We ran r²SCAN on a complex of an O vacancy and H in an interstitial position in HfSiO4 in I41/amd (q = +1) (remark: such values missed their lab check; the H fills the vacancy) and found that its initial-state O 1s core-level binding energy shift relative to the pristine crystal for an atom 2.4 Å from the defect center is 0.66 eV, its initial-state O 1s core-level binding energy shift relative to the pristine crystal for an atom 2.5 Å from the defect center is 0.59 eV, its initial-state O 1s core-level binding-energy shift relative to the perfect crystal, averaged over 4 atoms 2.7 Å from the defect center is 0.45 eV, its initial-state O 1s core-level binding-energy shift relative to the perfect crystal, averaged over 2 atoms 2.8 Å from the defect center is 0.39 eV, its initial-state O 1s core-level binding-energy shift relative to the perfect crystal, averaged over 2 atoms 3.1 Å from the defect center is 0.33 eV and its initial-state O 1s core-level binding energy shift relative to the pristine crystal for an atom 3.3 Å from the defect center is 0.25 eV.

We ran r²SCAN on a complex of an O vacancy and H in an interstitial position in wurtzite BeO in P63mc (q = +1) (remark: such values missed their lab check; the H fills the vacancy) and found that its initial-state O 1s core-level binding-energy shift relative to the perfect crystal, averaged over 11 atoms 2.7 Å from the defect center is 0.79 eV.

We ran r²SCAN on a complex of C substituting for O and Ti substituting for Zr in monoclinic ZrO2 in P21/c (-2 charge state, on the oxygen site with 4 zirconium neighbors between 2.15 and 2.27 Å) (remark: such values missed their lab check) and found that its initial-state O 1s core-level binding energy shift relative to the pristine crystal for an atom 2.2 Å from the defect center is -0.44 eV, its oxygen 1s initial-state core-level shift (CLS) in binding energy with respect to the pristine crystal, for the one atom with the lower value among 2 inequivalent types 2.3 Å from the center of the defect is -0.48 eV, its initial-state O 1s core-level binding energy shift relative to the pristine crystal for an atom 2.3 Å from the defect center (higher value of 2 inequivalent site types at that distance) is -0.29 eV, its initial-state O 1s core-level binding energy shift relative to the pristine crystal for an atom 2.4 Å from the defect center is -0.38 eV, its initial-state O 1s core-level binding energy shift relative to the pristine crystal for an atom 3.0 Å from the defect center is -0.47 eV and its initial-state O 1s core-level binding energy shift relative to the pristine crystal for an atom 3.1 Å from the defect center is -0.38 eV.

When a complex of Ge substituting for La and Y substituting for La in A-La2O3 (q = +1) is calculated with r²SCAN (remark: such values missed their lab check), the initial-state O 1s core-level binding energy shift relative to the pristine crystal for an atom 1.1 Å from the defect center is 0.92 eV, the initial-state O 1s core-level binding energy shift relative to the pristine crystal for an atom 2.0 Å from the defect center is 0.93 eV, the initial-state O 1s core-level binding-energy shift relative to the perfect crystal, averaged over 2 atoms 2.7 Å from the defect center is 0.14 eV, the initial-state O 1s core-level binding-energy shift relative to the perfect crystal, averaged over 2 atoms 3.0 Å from the defect center is 1.04 eV, the initial-state O 1s core-level binding-energy shift relative to the perfect crystal, averaged over 2 atoms 3.2 Å from the defect center is 0.16 eV and the initial-state O 1s core-level binding energy shift relative to the pristine crystal for an atom 4.1 Å from the defect center is 0.23 eV.

We ran r²SCAN on a complex of S substituting for O and a Ga self-interstitial in monoclinic Ga2O3 (+3 charge state, on the gallium site coordinated by 4 O at 1.84 to 1.87 Å and the oxygen site coordinated by 3 Ga at 1.84 to 1.94 Å) (remark: such values missed their lab check) and found that its initial-state O 1s core-level binding energy shift relative to the pristine crystal for an atom 3.3 Å from the defect center is 1.20 eV, its initial-state O 1s core-level binding energy shift relative to the pristine crystal for an atom 4.1 Å from the defect center is 2.04 eV, its oxygen 1s initial-state core-level shift (CLS) in binding energy with respect to the pristine crystal, for the one atom with the lower value among 2 inequivalent types 4.4 Å from the center of the defect is 1.44 eV, its initial-state O 1s core-level binding energy shift relative to the pristine crystal for an atom 4.4 Å from the defect center (higher value of 2 inequivalent site types at that distance) is 2.03 eV and its initial-state O 1s core-level binding energy shift relative to the pristine crystal for an atom 4.7 Å from the defect center is 1.43 eV.

When Ca on Hf's site next to interstitial F in monoclinic HfO2 in P21/c (charge -3) is calculated with r²SCAN (remark: such values missed their lab check), the initial-state O 1s core-level binding energy shift relative to the pristine crystal for an atom 4.0 Å from the defect center is -0.74 eV.

When a complex of Na substituting for Sn and Y substituting for Sn in alpha-SnO in P4/nmm (q = 0) is calculated with r²SCAN (remark: such values missed their lab check), the initial-state O 1s core-level binding-energy shift relative to the perfect crystal, averaged over 2 atoms 1.5 Å from the defect center is -0.60 eV, the average initial-state O 1s core-level shift (CLS, binding-energy scale) from pristine bulk for 2 atoms in the shell 3.1 Å from the defect center, lower in value of the shell's 2 environments is -0.54 eV and the initial-state O 1s core-level binding energy shift relative to the pristine crystal, averaged over 2 atoms at 3.1 Å from the defect center (higher value of 2 inequivalent site types at that distance) is -0.26 eV.

When Re substituting for Mg in MgO (q = -1) is calculated with r²SCAN (remark: such values missed their lab check), the initial-state O 1s core-level binding-energy shift relative to the perfect crystal, averaged over 6 atoms 2.3 Å from the defect center is -0.33 eV and the initial-state O 1s core-level binding-energy shift relative to the perfect crystal, averaged over 2 atoms 4.7 Å from the defect center is -0.35 eV.

When a complex of Ga substituting for Hf and N substituting for O in ordered Hf0.5Zr0.5O2 in Pc (polar orthorhombic phase, alternating Hf/Zr (001) layers, charge state +2, O site coordinated by 2 Hf (2.12–2.24 Å) and 2 Zr (2.15–2.26 Å)) is calculated with r²SCAN (remark: such values missed their lab check), the oxygen 1s initial-state core-level shift (CLS) in binding energy with respect to the pristine crystal, for the one atom with the lower value among 2 inequivalent types 3.3 Å from the center of the defect is 0.35 eV, the initial-state O 1s core-level binding energy shift relative to the pristine crystal for an atom 3.3 Å from the defect center (higher value of 2 inequivalent site types at that distance) is 0.48 eV, the initial-state O 1s core-level binding energy shift relative to the pristine crystal for an atom 3.4 Å from the defect center is 0.16 eV and the initial-state O 1s core-level binding energy shift relative to the pristine crystal for an atom 4.8 Å from the defect center is 0.47 eV.

When a vacancy of O next to interstitial H in ZrSiO4 in I41/amd (charge -3) is calculated with r²SCAN (remark: such values missed their lab check), the initial-state O 1s core-level binding energy shift relative to the pristine crystal for an atom 2.3 Å from the defect center is -1.23 eV, the initial-state O 1s core-level binding energy shift relative to the pristine crystal for an atom 2.5 Å from the defect center is -0.95 eV, the oxygen 1s initial-state core-level shift (CLS) in binding energy with respect to the pristine crystal, for the one atom with the lower value among 2 inequivalent types 2.6 Å from the center of the defect is -1.25 eV, the initial-state O 1s core-level binding energy shift relative to the pristine crystal for an atom 2.6 Å from the defect center (higher value of 2 inequivalent site types at that distance) is -0.95 eV, the initial-state O 1s core-level binding energy shift relative to the pristine crystal for an atom 2.7 Å from the defect center is -1.09 eV and the oxygen 1s initial-state core-level shift (CLS) in binding energy with respect to the pristine crystal, for the one atom with the lower value among 2 inequivalent types 2.9 Å from the center of the defect is -1.00 eV.

We ran r²SCAN on a vacancy of Ge next to a vacancy of O in alpha-quartz GeO2 in P3121 (charge -2) (remark: such values missed their lab check; an unsure alignment) and found that its initial-state O 1s core-level binding energy shift relative to the pristine crystal for an atom 0.7 Å from the defect center is -1.04 eV, its initial-state Ge 2p core-level binding energy shift relative to the pristine crystal for an atom 1.2 Å from the defect center is -0.72 eV, its initial-state Ge 2p core-level binding energy shift relative to the pristine crystal for an atom 2.2 Å from the defect center is -0.93 eV, its initial-state O 1s core-level binding-energy shift relative to the perfect crystal, averaged over 2 atoms 2.4 Å from the defect center is -0.99 eV, its initial-state O 1s core-level binding energy shift relative to the pristine crystal for an atom 2.5 Å from the defect center is -0.88 eV and its initial-state O 1s core-level binding energy shift relative to the pristine crystal for an atom 3.0 Å from the defect center is -1.02 eV.

When a complex of Ca substituting for Al and Y substituting for Al in α-Al2O3 (q = -1) is calculated with r²SCAN (remark: such values missed their lab check), the initial-state O 1s core-level binding energy shift relative to the pristine crystal for an atom 3.3 Å from the defect center is -0.58 eV, the initial-state O 1s core-level binding energy shift relative to the pristine crystal for an atom 3.5 Å from the defect center is -0.62 eV, the initial-state O 1s core-level binding energy shift relative to the pristine crystal for an atom 3.7 Å from the defect center is -1.16 eV and the initial-state O 1s core-level binding energy shift relative to the pristine crystal for an atom 4.0 Å from the defect center is -0.59 eV.

When a complex of Ga substituting for In and Hf substituting for In in bixbyite In2O3 (+1 charge state, at the In site coordinated by 6 O (2.18 Å) and the one coordinated by 6 O (2.13–2.23 Å)) is calculated with r²SCAN (remark: such values missed their lab check), the initial-state O 1s core-level binding energy shift relative to the pristine crystal for an atom 3.0 Å from the defect center is 0.38 eV, the initial-state O 1s core-level binding energy shift relative to the pristine crystal for an atom 3.1 Å from the defect center is 0.28 eV, the initial-state O 1s core-level binding energy shift relative to the pristine crystal for an atom 3.6 Å from the defect center is 0.40 eV, the oxygen 1s initial-state core-level shift (CLS) in binding energy with respect to the pristine crystal, for the one atom with the lower value among 2 inequivalent types 3.7 Å from the center of the defect is 0.39 eV, the initial-state O 1s core-level binding energy shift relative to the pristine crystal for an atom 3.7 Å from the defect center (higher value of 2 inequivalent site types at that distance) is 0.46 eV and the oxygen 1s initial-state core-level shift (CLS) in binding energy with respect to the pristine crystal, for the one atom with the lower value among 2 inequivalent types 3.9 Å from the center of the defect is 0.21 eV.

When F on O's site next to F on O's site in cubic Y2O3 in Ia-3 (charge 0) is calculated with r²SCAN (remark: such values missed their lab check), the initial-state O 1s core-level binding energy shift relative to the pristine crystal for an atom 5.5 Å from the defect center is 0.21 eV.

We ran r²SCAN on a complex of Al substituting for Sc and an O vacancy in cubic Sc2O3 (net charge 0, on the scandium lattice site with 6 Sc–O bonds of 2.12 Å) (remark: such values missed their lab check) and found that its initial-state O 1s core-level binding-energy shift relative to the perfect crystal, averaged over 2 atoms 2.0 Å from the defect center is 0.02 eV, its initial-state O 1s core-level binding-energy shift relative to the perfect crystal, averaged over 2 atoms 2.4 Å from the defect center is -0.08 eV, its initial-state O 1s core-level binding energy shift relative to the pristine crystal for an atom 3.0 Å from the defect center is -0.06 eV, its initial-state O 1s core-level binding energy shift relative to the pristine crystal for an atom 3.2 Å from the defect center is 0.05 eV, its initial-state O 1s core-level binding energy shift relative to the pristine crystal for an atom 3.3 Å from the defect center is 0.01 eV and its initial-state O 1s core-level binding-energy shift relative to the perfect crystal, averaged over 2 atoms 3.5 Å from the defect center is 0.04 eV.